{"formula": "Ca2Rh3Si", "sg": "No. 166", "xc": "DFT (r2SCAN)", "ratio of the second-largest to the largest principal plasma energy": 0.74, "integrated solar absorptance A_sol of an optically flat surface [%]": 40, "daylight transmittance at a film thickness of 10 nm [%]": 21, "plasmonic FOM (−Re ε/Im ε) at 633 nm": 0.10, "reflectivity at 633 nm [%]": 59, "reflectance contrast between polarisations at 633 nm [points]": 3}
{"formula": "wolframite InTaO4", "sg": "No. 13", "case": "temperature: 300", "xc": "hybrid DFT (HSE06)", "c-axis κl at T = 300 K obtained by solving the BTE at the HSE06 level [W m-1 K-1]": 15.34}
{"formula": "Mg2HgTe3", "sg": "No. 44", "case": "temperature: 300", "xc": "Boltzmann equation in r2SCAN+rVV10", "direction-averaged lattice contribution to the thermal conductivity at 300 K from Boltzmann transport theory at the r2SCAN level [W m-1 K-1]": 1.66, "minimum principal component of κph(300 K) from the BTE at the r²SCAN level [W m-1 K-1]": 1.38, "ratio of maximum to minimum directional lattice thermal conductivity at 300 K from the Boltzmann transport equation with the r2SCAN functional": 1.52, "mean ratio of phonon line width to phonon frequency at 300 K (DFT-BTE, r2SCAN) [%]": 3.05, "Wigner coherence term as a fraction of the total lattice thermal conductivity at 300 K (r2SCAN, Boltzmann transport) [%]": 4.28}
{"formula": "In3Sn", "sg": "No. 12", "xc": "DFT (r2SCAN)", "magnetic moment [μB/atom]": 0.0}
{"formula": "ZrO2", "sg": "No. 12", "xc": "HSE06, of the electrons alone, at long wavelengths", "birefringence Δn": 0.073, "refractive index n": 1.934, "expt.": "ZrO2 (baddeleyite, P21/c): size of the birefringence 0.07 (single crystal, at 589 nm); ZrO2 (phase not stated): refractive index 2.13"}
{"formula": "RbPt4Sn12", "sg": "No. 204", "case": "temperature: 300", "xc": "PET-MAD, anharmonic (SCPH), static frequency at 300 K, on a structure that the potential relaxed and DFT didn't", "lowest static optical phonon frequency at Γ (SCPH, ML potential, 300 K) [cm-1]": 48}
{"formula": "Mg3Ga2S6", "sg": "R-3m", "xc": "DFT (r2SCAN)", "theoretical density [g/cm3]": 3.06, "energy relative to the most stable decomposition products [meV/atom]": 5, "E_coh [eV/atom]": 3.89}
{"formula": "Ag3SiS4", "sg": "No. 31", "case": "spin-orbit: if heavy", "xc": "r2SCAN with the coupling to phonons", "electronic heat capacity coefficient calculated with r2SCAN, after any correction for spin-orbit interaction [mJ/(mol K²)]": 25.50}
{"formula": "CaNi2Ge2 (105)", "sg": "No. 139", "case": "ISPIN = 1", "xc": "DFT (PBEsol)", "surface energy σ [J m-2]": 1.2}
{"formula": "SmBiO4", "sg": "I41/a", "xc": "hybrid DFT (HSE06)", "remark": "4f levels left out", "calculated energy band gap [eV]": 2.8}
{"formula": "Sc6Zr2O (0001)", "sg": "No. 164", "xc": "DFT (r2SCAN)", "work function [eV]": 3.7}
{"formula": "Cs3MnH5", "sg": "No. 140", "xc": "r2SCAN with the gap of HSE06, with independent particles", "film k at 365 nm": 0.00, "365 nm refractive index (RI) of the film": 1.92}